DFT results

| compound | symmetry | system | theory | remark | result |
|---|---|---|---|---|---|
| cubic Sc₂O₃ | - | hydrogen–nitrogen complex (Hᵢ–N_O), charge 0, atom: Sc with 5 O at 2.11 to 2.14 Å, 1 N at 2.14 Å and 1 H at 2.18 Å, 2.1 Å from the defect | PBEsol ΔSCF on r2SCAN geometries | such values missed their lab check, which had only other elements | Sc 2p core-level shift relative to the same site in the perfect crystal -0.33 eV; Sc 2p core-level binding energy shift relative to the average over Sc sites in the perfect crystal -0.36 eV |
| monoclinic HfO2 | P21/c | Sc on Hf's site next to Ti on Hf's site, charge -1, atom: Sc with 7 O at 2.06 to 2.31 Å, part of the defect | HSE06 ΔSCF on r2SCAN geometries | such values missed their lab check, which had only other elements | Sc 2p XPS chemical shift vs. Sc on the Hf site (q = -1) 0.15 eV |